Simulation summary

Task: estimate the DFT (PBEsol) result for a neutral Cl vacancy in RhNiKCl₆ in P312, No. 149 (27-atom simulation cell, with respect to the elemental phases).
Answer: formation energy E_f 2.30 eV

Q: What does hybrid DFT (HSE06) give for a 2D sheet of V₂Sn₂PtSe₁₀ in Cm, No. 8 (thickness 1 layer) (remark: not the ground state)?
A: The computed E_gap is 0.00 eV.